We ran LDA on r2SCAN+rVV10 geometries on a freestanding HfO$_{2}$ membrane with (100) faces and 8 cation layers, derived from the tetragonal P42/nmc polymorph (indexing cell 3.6 Å × 3.6 Å × 5.2 Å, HF uptake of 3 per 37 Å² per side) (remark: not checked against measurements; it may have no barrier to the lower form; only metastable) and found that its surface energy (mean of both faces, relative to the crystal and free HF at 0 K) is -1.0 J/m2 and its energy relative to the bulk monoclinic (P21/c) phase and free HF at 0 K is -172.4 meV per cation.
We ran r2SCAN+rVV10//rev-vdW-DF2 on the (130) surface of ScSi (Cmcm) (outer planes as cut: Si/Sc/Sc/Si at depths of 0.0/0.4/0.8/1.2 Å, axes: 4.0 × 9.9 × 3.7 Å) (remark: not checked against measurements) and found that its surface energy is 1.9 J/m2.